Computed values

Formula & Symmetry & System & Method & Remark & Fault energy [mJ/m²] \\
\hline
Al & Fm$\bar{3}$m, No. 225 & coherent twin interface on the (111) plane, in-plane biaxial strain of −2% (negative = compressive) & r2SCAN & not checked against measurements & 66.8 \\
intrinsic stacking fault on the (111) plane of an fcc Cu$_{0.25}$Pd$_{0.75}$ random solid solution & - & no segregation & RPBE on r2SCAN geometries & the same calculation in r2SCAN missed its lab check & 99.0 \\
GaN & P6$_{3}$mc, No. 186 & deformation-type intrinsic stacking fault (I2) on (0001) & PBEsol on r2SCAN geometries & the same calculation in r2SCAN missed its lab check & 43.2 \\
ZnSe & F$\bar{4}$3m, No. 216 & intrinsic stacking fault (ISF) on (111), p-type, carrier concentration 10×10²⁰ cm⁻³ & PBEsol on r2SCAN geometries & not checked against measurements & 20.3 \\
the intrinsic stacking fault on (111) in a random fcc Al0.917Ag0.083 alloy & - & without segregation & RPBE on r2SCAN geometries & the same calculation in r2SCAN missed its lab check & 139 \\
Cu$_{3}$Pt & Pm$\bar{3}$m, No. 221 & coherent twin interface on the (111) plane & r2SCAN & not checked against measurements & 19.6 \\
InP & F$\bar{4}$3m, No. 216 & intrinsic stacking fault (ISF) on (111), short-period supercell & r2SCAN & this method missed its lab check on alloys & 19.2 \\
GaAs & F$\bar{4}$3m, No. 216 & coherent twin interface on the (111) plane, rotation twin, with 10×10²⁰ mobile holes per cubic centimetre & PBEsol on r2SCAN geometries & not checked against measurements & 22.1 \\
Ir & Fm-3m & intrinsic stacking fault on (111), under 2% tensile biaxial strain in the plane & RPBE on r2SCAN geometries & not checked against measurements & 307 \\
AlN & F$\bar{4}$3m, No. 216 & coherent twin interface on the (111) plane, twinned by rotation, polarity preserved & HSE06 on r2SCAN geometries & not checked against measurements & -91.8 \\
intrinsic stacking fault on the (111) plane of an fcc Cu$_{0.75}$Ag$_{0.25}$ random solid solution & - & no segregation & RPBE on r2SCAN geometries & the same calculation in r2SCAN missed its lab check & 26.4 \\
ZnTe & F$\bar{4}$3m, No. 216 & intrinsic stacking fault (ISF) on (111), in-plane biaxial strain of −2% (negative = compressive) & LDA on r2SCAN geometries & not checked against measurements & 15.2 \\